a single Pd adatom at an A step (with a square microfacet) of Au(111) / transition-state theory on PBEsol with r2SCAN+rVV10's prefactor (remark: the same calculation in r2SCAN+rVV10 missed its lab check on barriers; the prefactor is assumed, and may be tenfold off) / per-path rate constant for interlayer exchange down the step at 25 °C: 2.7e+08 s⁻¹ / per-path rate constant for interlayer exchange down the step at 100 °C: 1.5e+09 s⁻¹ / per-path rate constant for interlayer exchange down the step at 250 °C: 1.1e+10 s⁻¹ / per-path rate constant for interlayer exchange down the step at 400 °C: 3.2e+10 s⁻¹